Compound & Symmetry & System & Functional & Remark & Result \\
\hline
tetragonal Pd$_{4}$Nb & I4/m & (1 0 0) face, 9.4-Å-thick slab & PBEsol & - & density of states within about 0.2 eV of the Fermi level 0.678 states/eV per atom \\
monoclinic Sn$_{2}$Ag$_{4}$Ba$_{3}$ & C2/m & (0 1 0) face, 9.6-Å-thick slab & PBEsol & - & density of states within about 0.2 eV of the Fermi level 0.729 states/eV per atom \\
hexagonal GaCu$_{3}$Ca$_{2}$ & P6$_{3}$/mmc & (10$\bar{1}$0) face, 9.2-Å-thick slab & r²SCAN & - & density of states within about 0.2 eV of the Fermi level 0.469 states/eV per atom \\
RhPt3In & - & (001) film, about 8 Å thick ({110} on the underlying tetragonal axes), with Ga for the outermost In & optPBE-vdW & - & density of states within about 0.2 eV of the Fermi level 1.131 states/eV per atom \\
tetragonal SnAg$_{2}$ & I4/mmm & - & OFR2 & - & density of states within about 0.2 eV of the Fermi level 0.335 states/eV per atom \\
CaRhSb2 & P4/nmm & (100) surface, 10.8 Å film & HSE12 & doubtful & density of states within about 0.2 eV of the Fermi level 0.240 states/eV per atom \\
tetragonal AlCuCoTa & P4mm & (1 1 0) face, 6.0-Å-thick slab & HSE06 & - & density of states within about 0.2 eV of the Fermi level 0.518 states/eV per atom \\
cubic GaPtCoMn & F$\bar{4}$3m & - & rev-vdW-DF2 & - & density of states within about 0.2 eV of the Fermi level 0.249 states/eV per atom; mean Fermi velocity 6.814 10⁵ m/s; spin polarisation near the Fermi level 71.44 %; largest spin moment on one atom 3.338 μB \\
monoclinic CrTa$_{2}$S$_{5}$Se & Cm & atomically thin sheet, 2 layers thick & HISS & - & density of states within about 0.2 eV of the Fermi level 0.214 states/eV per atom; spin polarisation near the Fermi level -100 %; largest spin moment on one atom 2.821 μB \\
Sr$_{5}$Si$_{4}$ & - & slab cut parallel to the (010) plane, ca. 7 Å thick & r²SCAN & - & density of states within about 0.2 eV of the Fermi level 0.597 states/eV per atom \\
tetragonal CuAg$_{4}$ & I4/m & (1 0 0) face, 9.5-Å-thick slab & HSE12 & doubtful & density of states within about 0.2 eV of the Fermi level 0.209 states/eV per atom \\
trigonal Ni$_{2}$H & P$\bar{3}$m1 & (10$\bar{1}$0) face, 10.9-Å-thick slab & HSE06 & - & density of states within about 0.2 eV of the Fermi level 0.160 states/eV per atom; spin polarisation near the Fermi level -15.82 %; largest spin moment on one atom 0.862 μB \\